Simulation summary

Q: What does DFT-PBEsol give for C substituting for N in rock-salt InN in Fm-3m (1 in 16) (remark: doubtful: the average over energy may be far from the value at the Fermi level itself, and can even change the other way)?
A: The density of states within about 0.4 eV of the Fermi level is 0.266 states/eV per atom.

Task: estimate the DFT (LDA) result for Co substituting for Ni (Co(Ni)) in PtNiSi2 in Pmn21 (substituted fraction x = 1/8).
Answer: density of states within about 0.4 eV of the Fermi level 0.265 states/eV per atom

Q: What does DFT-PBEsol give for WMoB4 in R3m?
A: The density of states within about 0.4 eV of the Fermi level is 0.278 states/eV per atom.

Q: What does DFT (LDA) give for MoVS4 in P-6m2?
A: The density of states within about 0.4 eV of the Fermi level is 0.365 states/eV per atom, the spin polarisation near the Fermi level is -9.96 % and the largest spin moment on one atom is 0.512 μB.

Task: estimate the TPSS result for Pt substituting for Cu (Pt(Cu)) in CuBiOTe in P4/nmm (substituted fraction x = 1/8).
Answer: density of states within about 0.4 eV of the Fermi level 0.177 states/eV per atom

Task: estimate the PBE+D3(BJ) result for Cl substituting for Se (Cl(Se)) (next to 3 W) in NbWSe4 in P-6m2 (Cl doping level: 6.25%).
Answer: density of states within about 0.4 eV of the Fermi level 0.383 states/eV per atom

Task: estimate the optB88-vdW result for O substituting for B (O(B)) in Mo3B in Cmcm (substituted fraction x = 1/6).
Answer: density of states within about 0.4 eV of the Fermi level 0.683 states/eV per atom

Task: estimate the r²SCAN+rVV10 result for HfMoC in P3m1.
Answer: density of states within about 0.4 eV of the Fermi level 0.504 states/eV per atom

Task: estimate the AM05 result for Bi substituting for Nb (Bi(Nb)) in Ba3ZrNb2O9 in P-3m1 (Bi doping level: 25%).
Answer: density of states within about 0.4 eV of the Fermi level 0.143 states/eV per atom

Q: What does DFT-PBE give for S substituting for Sb (S(Sb)) in InAlPSb in R3m (substituted fraction x = 1/7) (remark: doubtful)?
A: The density of states within about 0.4 eV of the Fermi level is 0.157 states/eV per atom.

Q: What does DFT-PBE give for Au substituting for Ag (Au(Ag)) in Li2AgSn in F-43m (substituted fraction x = 1/8)?
A: The density of states within about 0.4 eV of the Fermi level is 0.262 states/eV per atom.

Q: What does DFT-PBE give for LaNi2Pt3 in Cmmm?
A: The density of states within about 0.4 eV of the Fermi level is 0.950 states/eV per atom, the spin polarisation near the Fermi level is -15.04 % and the largest spin moment on one atom is 0.332 μB.

Q: What does DFT (LDA) give for pyrite-type NiS2?
A: The density of states within about 0.4 eV of the Fermi level is 0.692 states/eV per atom.

Q: What does DFT-PBE give for WMoRu6 in P-6m2?
A: The density of states within about 0.4 eV of the Fermi level is 0.931 states/eV per atom.

Q: What does r²SCAN+SOC give for Cu2Sb in P4/nmm?
A: The density of states within about 0.4 eV of the Fermi level is 0.274 states/eV per atom.

Task: estimate the AM05 result for Pt4Ni2Si3 in Amm2.
Answer: density of states within about 0.4 eV of the Fermi level 0.226 states/eV per atom